Simulation summary

With vdW-DF-cx, we obtain for NbLaO3 in Pm-3m, No. 221 a heat of formation of -2.86 eV atom⁻¹.